DFT results

When Sr₈SnPbO₁₂ [R-3] (ε_[11-20] = -1%, uniaxial) is calculated with DFT (PBEsol), the V/N is 15.5 Å³ per atom.
We ran HSE06 hybrid DFT on HfNiSi2 [Cmcm] and found that its E_f is -0.71 eV atom⁻¹.
When Zr₄HfAlN₆ [C2/m] (+0.5% biaxial strain parallel to (001)) is calculated with DFT (PBEsol), the near-Fermi-level density of states (DOS, window half-width ≈ 0.4 eV) is 0.279 states/eV per atom, the E_strain is 0.688 meV/atom and the avg. in-plane stress (+ = tension) is 1.847 GPa.
When ScGaO3 [R-3] is calculated with DFT (PBEsol), the E_f is -2.70 eV atom⁻¹.
We ran rev-vdW-DF2 on V4SSe6Te [Cm] (on the lattice of Mo4SSe6Te) and found that its computed band-gap energy is 0.00 eV.
We ran DFT (PBEsol) on Ba6Ni5O15 [R32] (+1% biaxial strain in the (10-10) plane) and found that its magnetic moment per atom is 0.08 Bohr magnetons per atom.
When Ta₅Mn₄Ir [P4/mmm] (ε_[110] = +1.2%, uniaxial) is calculated with r2SCAN meta-GGA, the mean lateral strain ε_lat is -0.416 %.
When Ba2Bi2O5 [P21/c] is calculated with HSE06 hybrid DFT, the computed Eg (direct) is 3.015 eV.
We ran PET-MAD-S 1.6 (machine-learned potential) on AuCd₅Ga₄ [R-3m] and found that its bulk modulus B0 is 59 GPa.
When Hf₄Ni₄BiSb₃ [Amm2] is calculated with r2SCAN+rVV10, the near-Fermi-level density of states (DOS, window half-width ≈ 0.4 eV) is 0.558 states/eV per atom and the total energy with respect to the Fmm2-ordered phase is 2.777 meV/atom.
We ran HSE06 hybrid DFT on Y₅ScNi₂Zn₄ [C2/m] (+3% biaxial strain parallel to (001)) and found that its near-Fermi-level density of states (DOS, window half-width ≈ 0.4 eV) is 0.537 states/eV per atom, its E_strain is 14.50 meV/atom and its avg. in-plane stress (+ = tension) is 3.548 GPa.
When Rb2FeF5 [P4/mmm] (+3% uniaxial strain along [001]) is calculated with DFT (PBEsol), the E_strain is 4.198 meV/atom and the uniaxial stress (+ tensile, − compressive) is 2.354 GPa.